First-principles data

formula & space group & case & functional & result & measured \\
\hline
PbCa2SrTe2Se2 & P2/m, monoclinic & - & r2SCAN meta-GGA & computed band gap 2.49 eV & - \\
TiNbRu3Ga & Amm2 & -1.5% uniaxial strain along [001] & r2SCAN meta-GGA & wavenumber of the lowest-lying optical phonon at the Brillouin zone centre (negative if imaginary) 130.2 cm⁻¹ & - \\
BeTe & F-43m, cubic & -0.75% strain applied along the [001] axis & HSE06 hybrid DFT & computed direct gap Eg,dir 4.448 eV & unstrained BeTe (zinc blende, F-43m): smallest direct gap 4.1 eV (300 K, optical reflection) \\
YV2Al4 & I4/mmm & - & GGA-PBEsol & ρ(300 K) 29.5 μΩ-cm & - \\